DFT results

[PET-OMAD-S (machine-learned potential)] monoclinic ZnAl₄HfN₆ (No. 8): average volume per atom = 11.3 Å³ per atom
[LAK] trigonal Al₂PSb (No. 156): calculated band gap = 0.94 eV
[PBEsol] SrSiN2 (P21/c), neutral N vacancy (3-fold site), 32-atom cell: mean outward displacement of first-shell atoms from the defect site = -0.204 Å, maximum change in position of a host atom = 0.311 Å
[RPBE] rocksalt titanium nitride(0 0 1) (No. 225), 10.6 Å thick: N(E) within ~0.2 eV of E_F = 0.427 states/eV per atom
[PBEsol] monoclinic MnNbSi₂(0 0 1) (No. 4), 14.3 Å thick: N(E) within ~0.2 eV of E_F = 0.641 states/eV per atom, electron spin polarization in an energy window around E_F = -1.52 %, largest on-site spin moment = 0.711 Bohr magnetons
[LDA] Mg2PtSi (P63/mmc), Fe substituting for Pt, 1 in 8: N(E) within ~0.4 eV of E_F = 0.209 states/eV per atom
[rev-vdW-DF2] Sn2Ge2AsS2Cl (Pm): heat of formation = -0.39 eV/atom
[PBEsol] Hf2ZrTaO8 (Amm2), neutral O vacancy (site 2 of 6), 24-atom cell: maximum change in position of a host atom = 0.328 Å
[HSE06] monoclinic Mg₂CdZnO₄ (No. 8), neutral Cd-on-Zn antisite (site 2 of 2), 32 atoms/cell: calculated largest gap near E_F = 2.842 eV, calculated highest occupied to lowest unoccupied eigenvalue gap = 2.842 eV
[PBE] Ti₂WSSe₅, atomically thin sheet: average nearest-neighbor distance = 2.509 Å, out-of-plane distance between the outermost atoms = 3.391 Å, lattice parameter along the a axis = 3.398 Å, cell length b = 17.78 Å, average nearest-neighbor distance around Ti (CN = 6) = 2.558 Å, average nearest-neighbor distance around W (CN = 6) = 2.536 Å
[PBEsol] rhombohedral K₂NaAu₃Sb₂ (No. 166) (remark: doubtful: it includes the strain energy of another functional's geometry): heat of formation = -0.33 eV/atom
[PBE+D3(BJ)] triclinic CuC₂N₂S₂ (No. 2), B-for-C substitution, dopant: B, 12.5% (remark: doubtful: the average over energy may be far from the value at the Fermi level itself, and can even change the other way): N(E) within ~0.4 eV of E_F = 0.329 states/eV per atom
[LDA] 2H-CuInO2 (P63/mmc): calculated band gap = 0.52 eV
[PET-MAD-S 1.6+D3(BJ) (machine-learned potential)] trigonal HfSnSe₄ (No. 164), neutral interstitial F, 24-atom supercell, elemental reference states: formation energy E_f = -1.99 eV
[PBE] tetragonal Zr₂CO(1 1 0) (No. 123), 9.2 Å thick (remark: doubtful: it includes the strain energy of another functional's geometry): surface energy = 1.22 J m⁻²
[PBEsol] monoclinic Cd₃ZnSSe₃(0 1 0) (No. 8), 6.2 Å thick: average nearest-neighbor distance = 2.460 Å, z_max − z_min of the slab's atomic positions = 4.703 Å, smallest interatomic separation = 2.318 Å
[MACE-MPA-0 (machine-learned potential)] trigonal CsRbPb₂Sn₂O₇ (No. 143): highest phonon frequency at q = 0 for the cell used in the calculation = 723.1 cm-1, mixing energy relative to Cs₂Pb₂Sn₂O₇ and Rb₂Pb₂Sn₂O₇ in the P3̄ structure = 2.160 meV/atom
[r2SCAN] trigonal CsLi₃S₂ (No. 164), As-for-S substitution, substituted fraction x = 1/12: substitution energy E_sub = 3.27 eV
[MACE-MPA-0 (machine-learned potential)] hexagonal MgZrInC (No. 187), B-for-C substitution, substituted fraction x = 1/8: substitution energy E_sub = 0.86 eV
[vdW-DF-cx] monoclinic Ti₂NbAl₉ (No. 12): N(E) within ~0.4 eV of E_F = 0.350 states/eV per atom
[PBEsol0] monoclinic Hf₃ZrS₅Se₃ (No. 8): calculated largest gap near E_F = 1.972 eV, calculated highest occupied to lowest unoccupied eigenvalue gap = 1.972 eV
[LDA] antifluorite potassium sulfide(1 1 1), 17.0 Å thick: E_vac − E_CBM = 1.45 eV
[PBEsol] monoclinic HfZr₂TiO₈ (No. 6), neutral Ti-on-Zr antisite (4-fold site), 24 atoms/cell: calculated largest gap near E_F = 2.548 eV, calculated highest occupied to lowest unoccupied eigenvalue gap = 2.548 eV
[LDA] monoclinic SnSi₁₁ (No. 8): calculated largest gap near E_F = 0.224 eV, calculated highest occupied to lowest unoccupied eigenvalue gap = 0.224 eV